Computed values

Formula; Space group; System; Functional; Remark; Result
Si(001)/SiO2/HfO2 stack; -; "O atom (bonded to 2 Si at 1.64 Å with an angle of 134°; 3.1 Å from the defect's centre; 0.8 Å into the amorphous SiO2 from the Si/SiO2 interface at the channel's upper face) at interstitial H (charge -1; 2.2 Å into the amorphous SiO2 from the Si/SiO2 interface at the channel's upper face) in a stack"; HSE06 ΔSCF; "atoms' shifts narrowly missed their lab check; one small model of the interface; includes a wider rearrangement of the stack"; change in the same atom's O 1s binding energy on introducing the defect 0.01 eV
bare TiN(100); -; "O atom (bonded to Mo, and to Ti of the surface; one of 2 alike) of intact adsorbed MoO2Cl2, coverage 0.86 per nm²"; RPBE ΔSCF on r2SCAN+rVV10 geometries; not checked against measurements; O 1s XPS chemical shift referenced to O bonded to Mo in the free MoO2Cl2 molecule after addition of the adsorbate-free surface's work function -5.77 eV
quartz (silicon(IV) oxide); No. 154; carbon replacing silicon (C(Si)), charge 0, atom: O with 1 C at 1.40 Å and 1 Si at 1.64 Å, 1.4 Å from the defect; PBEsol ΔSCF on r2SCAN geometries; such values missed their lab check; O 1s core-electron binding energy shift (ΔCEBE) relative to the pristine lattice 0.38 eV
amorphous InGaZnO4; -; "O atom (neighbours Ga at 1.94 Å (which has 6 O), Ga at 1.96 Å (5 O), Ga at 1.97 Å (5 O), Zn at 2.25 Å (4 O); 3.95 Å from the defect) at interstitial H (charge -1; as H on metal; nearest metals Ga at 1.7 Å, Zn at 1.7 Å, Ga at 3.0 Å, In at 3.3 Å and Ga at 3.4 Å)"; LAK ΔSCF on r2SCAN geometries; "not checked against measurements; a learned potential made the glass; the structure isn't a minimum in HSE06; usually not the lowest form at this charge; without the cell's charged background, about 0.2 eV higher per unit of positive charge"; O 1s binding energy relative to the average for oxygen in the defect-free film -0.02 eV
o-HfO2(100) on a-Al2O3; -; "O atom (bonded to 2 Al at 1.83 to 1.98 Å and 2 Hf at 2.12 to 2.25 Å; at the interface) in a stack"; r2SCAN ΔSCF on HSE06 geometries; "atoms' shifts narrowly missed their lab check; one small model of the interface"; O 1s binding energy minus its mean value inside the orthorhombic HfO2 0.91 eV
hydroxylated wurtzite ZnO(0001) (5.6 bridging OH/nm²); -; "O atom (bonded to H and C, and to Zn of the surface; donating an H bond to O) of intact adsorbed acetic acid, surface coverage 0.92 nm⁻²"; HSE06 ΔSCF on r2SCAN+rVV10 geometries; "not checked against measurements; the slab has an unscreened polarization field; at best metastable, as a reacted form is lower; a bond of the surface opens"; BE(O 1s) − BE(O 1s of O bonded to H and C in gaseous AcOH) -4.75 eV
MIM structure with a monoclinic HfO2(010) dielectric, TiN(001) electrodes and 3.7 × 10¹⁴ cm⁻² of excess O; -; "O atom (bonded to 1 Ti at 1.98 Å and 2 Hf at 2.05 to 2.20 Å; 2.0 Å into the monoclinic HfO2(010) from the electrode's outer plane) in a stack"; LAK ΔSCF on r2SCAN geometries; "atoms' shifts narrowly missed their lab check; one small model of the interface; the shift's zero is unsure by a few tenths of an eV"; O 1s peak shift towards higher binding energy from the average position in monoclinic HfO2(010) at 3 to 5.5 Å from the metal surface -0.45 eV
clean Pd(111); -; "O atom (in ClMoO2; bonded to Mo, and to Pd of the surface) of the adsorbed product of the step MoO2Cl2 → MoO2Cl* + Cl*, surface coverage 0.95 nm⁻²"; r2SCAN ΔSCF on r2SCAN+rVV10 geometries; "not checked against measurements; the product may have lower forms"; "O 1s XPS chemical shift referenced to O bonded to Mo in the free MoO2Cl2 molecule after addition of the adsorbate-free surface's work function -3.42 eV; ΔBE_initial(O 1s) vs. O bonded to Mo in MoO2Cl2(g), with Φ of the adsorbate-free surface added -0.48 eV; final-state contribution to the O 1s core-level shift relative to O bonded to Mo in gas-phase MoO2Cl2, with the work function of the adsorbate-free surface added -2.94 eV"
fluorinated (-111) face of monoclinic-phase HfO2 carrying 18.3 fluorine atoms per square nanometer; -; "O atom (bonded to Ru; one of 3 alike) of intact adsorbed RuO4, surface coverage 0.76 nm⁻²"; r2SCAN ΔSCF on r2SCAN+rVV10 geometries; "not checked against measurements; the surface is metastable, as it has a lower form; a bond of the surface opens; less sure, as electrons probably drifted into a level that the hole pulls down"; "ΔBE(O 1s) vs. O bonded to Ru in RuO4(g) -0.29 eV; O 1s final-state shift (screening part only) vs. Ru-bonded O in RuO4(g) -1.64 eV"
SiO2 on Si(110) (model 2); -; "O atom (bonded to 2 Si at 1.61 to 1.62 Å with an angle of 120°; 3.3 Å from the defect's centre; 0.5 Å into the amorphous SiO2 from the interface) at a Si dangling bond (backed by three Si, a centre of the Pb family) (charge -1; 1.8 Å into the Si from the interface) in a stack"; r2SCAN ΔSCF on HSE06 geometries; "atoms' shifts narrowly missed their lab check; one small model of the interface"; O 1s core-electron binding energy shift (ΔCEBE), zeroed at the interior average of the amorphous SiO2 film without the defect -1.64 eV
a-In–Ga–Zn–O with cation ratio In:Ga:Zn = 4:1:1; -; "O atom (neighbours Ga at 1.86 Å (which has 4 O), Zn at 2.03 Å (4 O), Zn at 2.07 Å (4 O), In at 2.30 Å (4 O); 2.62 Å from the defect) at an O vacancy (charge 0; the missing O was bonded to 1 In, 1 Ga and 2 Zn; nearest metals Ga at 1.6 Å, In at 1.7 Å, Zn at 2.4 Å, Zn at 2.5 Å and Zn at 3.5 Å)"; HSE06 ΔSCF on r2SCAN geometries; "not checked against measurements; a learned potential made the glass"; O 1s binding energy relative to the average for oxygen in the defect-free film 0.39 eV
a-In–Ga–Zn–O with cation ratio In:Ga:Zn = 1:3:6; -; "O atom (neighbours Ga at 1.93 Å (which has 4 O), Zn at 2.00 Å (4 O), Zn at 2.00 Å (4 O), In at 2.51 Å (5 O); 2.87 Å from the defect) at an O vacancy (charge +2; the missing O was bonded to 1 In and 2 Zn; nearest metals In at 2.3 Å, Zn at 2.6 Å, Zn at 2.9 Å, Zn at 2.9 Å and Zn at 3.1 Å)"; r2SCAN ΔSCF; "not checked against measurements; a learned potential made the glass; without the cell's charged background, about 0.2 eV higher per unit of positive charge"; O 1s binding energy relative to the average for oxygen in the defect-free film 0.35 eV